With PET-OMat-S (machine-learned potential), we obtain for a substitutional Al atom (AlRu) in fcc Ru (on 1 of 27 sublattice sites) a substitution energy E<sub>sub</sub> of -0.9 eV.
Calculations on Hf<sub>3</sub>ZrTe<sub>4</sub>SSe<sub>3</sub> (No. 8) with r2SCAN+D3(BJ) yield a cell volume per atom of 28 Å3/atom.
Calculations on CsLi<sub>2</sub>Cl<sub>3</sub> (No. 63) with revPBE yield a theoretical width of the largest electronic gap close to E<sub>F</sub> of 5.933 eV and a theoretical E<sub>LUMO</sub> − E<sub>HOMO</sub> of 5.933 eV.
With GGA-PBEsol, we obtain for a substitutional Te atom (TeSb) in A7 Sb (on 1 of 32 sublattice sites) a cell length a of 4.324 angstrom, a unit-cell edge length c of 11.09 angstrom, an average bond length at the dopant site (6 nearest neighbors) of 3.155 angstrom and an atomic volume change ΔΩ/Ω<sub>0</sub> of -0.156 %.
With GGA-PBEsol, we obtain for the (11-20) RuCoNi surface (No. 156) (3.8 Å thick layer) a ⟨d<sub>NN</sub>⟩ of 2.351 angstrom, a height difference between the highest and lowest nuclei in the film of 2.408 angstrom and a shortest interatomic distance d<sub>min</sub> of 2.247 angstrom.
With GGA-PBE, we obtain for the (11-20) ScAuGe surface (No. 186) (4.4 Å thick layer) a work function of 4.3 eV.
Calculations on a neutral P vacancy in pyrite-type SiP2 (Pa-3) (24-atom cell) with GGA-PBEsol yield a density of electronic states g(E) within roughly 0.4 eV on either side of the Fermi level of 0.199 states/eV per atom.
Calculations on a neutral Sr vacancy in Sr2BN2Br (R-3m) (24-atom cell, from the pure elements) with GGA-PBE (remark: doubtful: it includes the strain energy of another functional's geometry) yield a defect formation energy of 6.3 eV.
Calculations on the (001) surface of MnAs (Pnma) (8.9 Å film) with GGA-PBEsol yield a net magnetic moment μ of 1.0 μB per atom.
With LDA, we obtain for a neutral Al vacancy defect (VAl) (site 2 of 2) in defect chalcopyrite CdAl<sub>2</sub>S<sub>4</sub> (35 atoms/cell) a total magnetization of the cell of 3 μB and a highest spin magnetic moment among all atomic sites of 0.306 μB.
Calculations on a neutral Hf vacancy defect (VHf) in a sheet of HfSSe (36 atoms/cell) with WC (remark: doubtful) yield a conduction band minimum below the vacuum level of 6.0 eV.
Calculations on a neutral Th vacancy (next to 4 Ge and 3 Si) in Th2SiGe (Pmc21) (32-atom cell, from the pure elements) with r²SCAN yield a defect formation energy of 3.5 eV.
With GGA-PBE, we obtain for the (111) surface of fluorite-type CoSi2 (Fm-3m) (15.4 Å film) a density of electronic states g(E) within roughly 0.2 eV on either side of the Fermi level of 0.470 states/eV per atom.
With LDA, we obtain for TiNiSi2 (Pmmn) a cell volume per atom of 13 Å3/atom.
With GGA-PBEsol, we obtain for the (11-20) In<sub>3</sub>NAsSb surface (No. 156) (4.2 Å thick layer) a conduction band minimum below the vacuum level of 3.9 eV.
With GGA-PBE, we obtain for In<sub>2</sub>GaPAs<sub>2</sub> (No. 44) a ΔE<sub>f</sub> of -0.3 eV/atom.
Calculations on a neutral Mg vacancy defect (VMg) in MgHgSe<sub>2</sub> (No. 8) (+2% biaxial strain in the (10-10) plane (cubic {211}), 36-atom supercell, referenced to the pure elements) with MACE-MPA-0 (machine-learned potential) yield a defect formation energy of 3.2 eV.
Calculations on the (010) PdPt<sub>2</sub>Co<sub>3</sub>O<sub>6</sub> surface (No. 12) (12.7 Å thick layer) with SevenNet-0 (machine-learned potential) yield a surface energy per unit area of 0.7 J m⁻².
Calculations on the (11-20) ScInO<sub>3</sub> surface (No. 161) (10.8 Å thick layer) with GGA-PBEsol yield a conduction band minimum below the vacuum level of 4.5 eV.
Calculations on the (11-20) InGaAlAs<sub>3</sub> surface (No. 156) (4.1 Å thick layer) with r2SCAN+rVV10 yield an ionization potential of 5.6 eV.
With PW91, we obtain for the (111) antifluorite Mg<sub>2</sub>Ge surface (No. 225) (3.7 Å thick layer) an ionization potential of 3.6 eV.
With rev-vdW-DF2, we obtain for a neutral F interstitial (F<sub>i</sub>) in W<sub>2</sub>S<sub>3</sub>Se (No. 156) (pure-element reservoirs, 24-atom supercell) a defect formation energy of 1.8 eV.
With GGA-PBE, we obtain for the (11-20) surface of WMo2 (P-3m1) (11.2 Å film) a surface energy per unit area of 3.0 J m⁻².
Calculations on cubic SrF<sub>2</sub> with GGA-PBE yield a theoretical width of the largest electronic gap close to E<sub>F</sub> of 7.066 eV and a theoretical E<sub>LUMO</sub> − E<sub>HOMO</sub> of 7.066 eV.
Calculations on Si replacing As (SiAs) in In<sub>4</sub>As<sub>3</sub>P (No. 215) (on 1 of 12 sublattice sites) with PET-OMAD-S (machine-learned potential) yield a substitution energy E<sub>sub</sub> of 1.3 eV.
With PBE+D3(BJ), we obtain for FeNbTe<sub>3</sub> (No. 11) a mean interlayer distance of 6.764 angstrom.
With GGA-PBE, we obtain for the (11-20) GaAlP<sub>2</sub> surface (No. 160) (11.6 Å thick layer) an ionization potential of 5.6 eV.
Calculations on a film with its surfaces parallel to the (100) planes of GeSiN<sub>2</sub>O (thickness t ≈ 10 Å (ordered-cell indices), Sb substitution at the outermost N sites) with GGA-PBE yield an ionization potential of 4.5 eV.
Calculations on the (100) TiWO<sub>5</sub> surface (No. 31) (5.7 Å thick layer) with revPBE yield an ionization potential of 6.7 eV.
With GGA-PBEsol, we obtain for a film with its surfaces parallel to the (10-10) planes of LiCl (thickness of about 14 Å, with substitution of the outermost Cl by Br) a conduction band minimum below the vacuum level of 2.1 eV.
Calculations on a 2D form of SnGeSe<sub>2</sub> (No. 26) (1 layer thick) with rev-vdW-DF2 (remark: doubtful) yield an ionization potential of 4.9 eV.
With LDA, we obtain for Sn replacing Ga (SnGa) (4-fold site) in inverse spinel MgGa<sub>2</sub>O<sub>4</sub> (No. 74) (on 1 of 16 sublattice sites) (remark: doubtful: it includes the strain energy of another functional's geometry) a substitution energy E<sub>sub</sub> of 2.4 eV.